Within DFT-r2SCAN, the (11-20) surface of Gd15LuCu16O48 in R3 (remark: may be polar) is found to have a surface energy of 1.26 J/m2.
Within DFT-r2SCAN, the (0001) surface of GdMgPt in P-62m is found to have a surface energy of 1.17 J/m2.